Calculated properties

Crystal  System  Method  Remark  Result
hydroxylated (111) surface of bixbyite-type In2O3 with a bridging OH coverage of 3.4 nm⁻²  surface In atom (bonded to 5 O; 1.5 Å below the adsorbate-free surface's top heavy atom) beside the adsorbed product of the step O-H* + Hf(NMe2)4 → O-Hf(NMe2)3* + HNMe2, coverage 0.56 per nm²  r2SCAN ΔSCF on r2SCAN+rVV10 geometries  its lab check passed, but had no case like this; the product may have lower forms  initial-state component of the In 3d5/2 binding energy shift with respect to the substrate line 0.46 eV
clean (100)-oriented TiN surface  In atom (bonded to 3 C, and to N of the surface) of intact adsorbed InMe3, coverage 0.86 per nm²  r2SCAN ΔSCF on r2SCAN+rVV10 geometries  not checked against measurements  initial-state part of the In 3d5/2 shift (relative to In bonded to 3 C in gaseous InMe3, after adding the adsorbate-free surface's work function) -0.57 eV